Simulation summary

amorphous InGaZnO4 cooled from the melt at 3 K/ps, In atom (bonded to 6 O at 2.07 to 2.38 Å), defect-free, quenched sample 3 | r2SCAN with semicore states (remark: such values missed their lab check, which had only other elements; a learned potential made the glass) | quadrupole coupling C_Q of ¹¹⁵In: -119 MHz
amorphous indium zinc oxide with an atomic In:Zn ratio of 1:1, In atom (bonded to 5 O; 3.92 Å from the defect) at an O vacancy holding one H (charge -1; as H on metal; the missing O was bonded to 2 In and 1 Zn; nearest metals In at 1.6 Å, In at 1.8 Å, Zn at 2.3 Å, In at 3.2 Å and In at 3.3 Å) | DFT (r2SCAN) (remark: such values missed their lab check, which had only other elements; a learned potential made the glass; the structure isn't a minimum in HSE06; it may ionize in a larger cell; metals trap two of the electrons, and in HSE06 such forms are almost never as stable as charge +1) | quadrupole coupling C_Q of ¹¹⁵In: -201 MHz | field-gradient asymmetry η: 0.16